{"formula": "AlGa3NAs3", "sg": "Pm, No. 6", "xc": "GFN1-xTB (tight binding)", "remark": "without LO-TO splitting", "highest optical phonon frequency at Γ [1/cm]": 479}
{"formula": "MnSeF", "sg": "P3m1, No. 156", "xc": "r2SCAN", "DOS near EF (about ±0.2 eV) [states/eV per atom]": 0.325, "mean magnitude of the group velocity on the Fermi surface [10⁵ m/s]": 3.195, "spin polarization near the Fermi level [%]": 99.99, "largest atomic spin magnetic moment [μ_B]": 3.994}
{"formula": "Ca6Se5", "sg": "C2/m, No. 12", "xc": "PBEsol", "enthalpy of formation [eV per atom]": -1.8}
{"formula": "Rb2AuBr", "sg": "P4/mmm", "xc": "SCAN", "calculated Eg (direct) [eV]": 2.897}
{"formula": "Mg2CdZnO4", "sg": "P-4m2, No. 115", "xc": "PBEsol", "remark": "without LO-TO splitting", "highest optical phonon frequency at Γ [1/cm]": 606}
{"formula": "Rh3NiAl4", "sg": "P4/mmm, No. 123", "xc": "HSE06", "V/N [Å^3/atom]": 13}
{"formula": "Hf2TiS6", "sg": "C2/m, No. 12", "xc": "r2SCAN+rVV10", "enthalpy of formation [eV per atom]": -1.8}
{"formula": "Cs3Au2Br", "sg": "P4/mmm, No. 123", "xc": "PBEsol", "ε(0)": 9}
{"formula": "V3Ge2Sn", "sg": "P3m1, No. 156", "xc": "r2SCAN", "remark": "doubtful", "V/N [Å^3/atom]": 20}
{"formula": "YRuIr", "sg": "Imma, No. 74", "case": "biaxially strained by +3% in the (001) plane", "xc": "PBEsol", "remark": "without LO-TO splitting", "highest optical phonon frequency at Γ [1/cm]": 231}
{"formula": "Nb3V3C2N4", "sg": "P3m1, No. 156", "xc": "r2SCAN", "DOS near EF (about ±0.4 eV) [states/eV per atom]": 0.536}
{"formula": "SbTlF6", "sg": "R-3, No. 148", "xc": "HSE06", "remark": "without LO-TO splitting", "highest optical phonon frequency at Γ [1/cm]": 633}
{"formula": "Zr2CTe", "sg": "P63/mmc", "xc": "r2SCAN", "intrinsic resistivity at 300 K [uOhm cm]": 18}
{"formula": "HfZrRuN3", "sg": "P3m1, No. 156", "xc": "mBEEF", "V/N [Å^3/atom]": 11}
{"formula": "Ba2LaTaO6", "sg": "R-3, No. 148", "case": "(10-10) in-plane biaxial strain of +2.4%, no out-of-plane cell relaxation", "xc": "HSE06", "average nearest-neighbor distance [Å]": 2.208, "d_min(Ba–first shell) [Å]": 2.765, "largest Ba–ligand distance in the first coordination shell [Å]": 2.835}
{"formula": "InGa5B2P8", "sg": "R3m", "xc": "PBEsol", "minimum optical phonon frequency ω_min at the Γ point (imaginary modes negative) [1/cm]": 39.22}
{"formula": "VWSe2Te2", "sg": "P-6m2, No. 187", "xc": "rVV10", "length of lattice vector a [Å]": 3.477, "unit-cell edge length c [Å]": 13.64, "ρ_calc [g/cm^3]": 7.535, "average nearest-neighbor distance [Å]": 2.653}
{"formula": "SrFeF6", "sg": "R-3, No. 148", "xc": "PBEsol+U", "spin polarization near the Fermi level [%]": 100, "largest atomic spin magnetic moment [μ_B]": 3.764}
{"formula": "NiCu", "sg": "R-3m", "xc": "AM05", "DOS near EF (about ±0.2 eV) [states/eV per atom]": 1.111, "mean magnitude of the group velocity on the Fermi surface [10⁵ m/s]": 2.678, "spin polarization near the Fermi level [%]": -59.48, "largest atomic spin magnetic moment [μ_B]": 0.404}
{"formula": "Hf2ZrTi3N6", "sg": "C2/m, No. 12", "xc": "r2SCAN", "average bond length from Hf to its 6 closest atoms [Å]": 2.223, "average bond length from Zr to its 6 closest atoms [Å]": 2.254}
{"formula": "Cu3AlS4", "sg": "I-42m, No. 121", "xc": "MS-B86bl", "V/N [Å^3/atom]": 18}
{"formula": "CuF3", "sg": "P6322, No. 182", "xc": "PBEsol", "minimum optical phonon frequency ω_min at the Γ point (imaginary modes negative) [1/cm]": 160.5}
{"formula": "HfGe3Si2N8", "sg": "R3m, No. 160", "xc": "PET-OMat-S (machine-learned potential)", "remark": "without LO-TO splitting", "highest optical phonon frequency at Γ [1/cm]": 960}
{"formula": "MgNi2In", "sg": "P63/mmc", "xc": "r2SCAN+rVV10", "enthalpy of formation [eV per atom]": -0.1}